{"formula": "CdBeSe₂", "sg": "Pmc2₁", "xc": "SevenNet-l3i5 (machine-learned potential)", "bulk elastic modulus [GPa]": 55}
{"formula": "PtIrGe₄", "sg": "I4₁/amd", "xc": "PET-OMAD-S (machine-learned potential)", "bulk elastic modulus [GPa]": 129}
{"formula": "PdScP", "sg": "P6̄2m", "xc": "GGA-PBEsol", "bulk elastic modulus [GPa]": 152}
{"formula": "V₃Nb₅C₃N₅", "sg": "P3m1", "xc": "PET-OMAD-S (machine-learned potential)", "bulk elastic modulus [GPa]": 293}
{"formula": "GaAgSe₂O₈", "sg": "C2/m", "xc": "SevenNet-l3i5 (machine-learned potential)", "bulk elastic modulus [GPa]": 34}
{"formula": "CuFeHf₂", "sg": "P4/mmm", "xc": "GGA-PBEsol", "bulk elastic modulus [GPa]": 154}
{"formula": "MoNbZr", "sg": "Imma", "xc": "GGA-PBEsol", "bulk elastic modulus [GPa]": 175}
{"formula": "ZnGeSbP", "sg": "I2₁2₁2₁", "xc": "PET-OMat-S (machine-learned potential)", "bulk elastic modulus [GPa]": 55}